1. aluminum nitride, Hf<sub>Al</sub>-Li<sub>Al</sub>, charge 0, spin 1/2, about C1 symmetry, nucleus: N with 4 Al at 1.88 to 1.90 Å, 2.91 Å from the atom with the most spin: r2SCAN on HSE06 geometries (remark: the sign means little, as η is near 1) C<sub>Q</sub>(¹⁴N) 0.13 MHz
2. hexagonal La2O3 [P-3m1], N on O's site next to a vacancy of O, charge 0, spin 1/2, on the O site with 6 La at a mean 2.73 Å and the O site with 4 La at a mean 2.39 Å, about Cs symmetry, nucleus: N with 4 La at 2.33 to 2.41 Å, part of the defect, 4.62 Å from the atom with the most spin: r2SCAN on HSE06 geometries C<sub>Q</sub>(¹⁴N) 0.74 MHz, ∫(ρ↑ − ρ↓) dV over the atom's Voronoi cell 0.026 electrons
3. gallium(III) nitride, O<sub>N</sub>-V<sub>N</sub>, charge +1, spin 1/2, about Cs symmetry, nucleus: N with 4 Ga at 1.94 to 1.95 Å, 3.73 Å from the atom with the most spin, mean of 2 alike: r2SCAN on HSE06 geometries C<sub>Q</sub>(¹⁴N) 0.39 MHz, ∫(ρ↑ − ρ↓) dV over the atom's Voronoi cell 0.033 electrons
4. β-Si3N4 [P63/m], C on Si's site next to Mg on Si's site, charge -1, spin 1/2, about C1 symmetry, nucleus: N with 2 Si at 1.70 Å, with the most spin: r2SCAN on HSE06 geometries C<sub>Q</sub>(¹⁴N) 3.99 MHz, ∫(ρ↑ − ρ↓) dV over the atom's Voronoi cell 0.626 electrons